Compound & System & Functional & Remark & Result \\
\hline
equilibrium [BiF$_{3}$(H$_{2}$O)$_{2}$](aq) + F⁻(aq) ⇌ [BiF$_{4}$(H$_{2}$O)]⁻(aq) + H$_{2}$O & - & ωB97M-V/SMD//B3LYP-D4 with no outer waters & this method missed its lab check; the method's mean absolute error on like measurements is 8.1 log units & log10 of the stability constant at 25 °C 12.2; standard Gibbs free energy of reaction at 25 °C -69.8 kJ/mol \\
the aqueous equilibrium [Y(H2O)8]³⁺ + C2H4O7P2⁴⁻ ⇌ [Y(C2H5O7P2)(OH)(H2O)6]⁻ + H2O & ligand, in any protonation state: 1-hydroxyethane-1,1-diphosphonate & ωB97M-V/SMD//B3LYP-D4 with no outer waters & this method missed its lab check; the method's mean absolute error on like measurements is 8.1 log units & log10 of the stability constant at 25 °C 26.6; standard Gibbs free energy of reaction at 25 °C -151.6 kJ/mol \\
reaction [Cu(H$_{2}$O)$_{4}$]⁺ + CH$_{3}$O$_{3}$S⁻ ⇌ [Cu(CH$_{3}$O$_{3}$S)(H$_{2}$O)$_{3}$] + H$_{2}$O in water & ligand, in any protonation state: methanesulfonate & PBE0-D3(BJ)/SMD//B3LYP-D4 with no outer waters & the same calculation in ωB97M-V/SMD missed its lab check; the method's mean absolute error on like measurements is 8.8 log units & log10 of the stability constant at 25 °C 0.6 \\
aqueous complexation reaction [Fe(H$_{2}$O)$_{6}$]³⁺ + C$_{2}$H$_{2}$N$_{3}$⁻ = [Fe(C$_{2}$H$_{3}$N$_{3}$)(OH)(H$_{2}$O)$_{4}$]²⁺ + H$_{2}$O & ligand, in any protonation state: 1,2,4-triazole & ωB97M-V/SMD//B3LYP-D4 with 12 explicit outer waters & this method missed its lab check; the method's mean absolute error on like measurements is 1.8 log units & log10 of the stability constant at 25 °C 8.3; standard Gibbs free energy of reaction at 25 °C -47.6 kJ/mol \\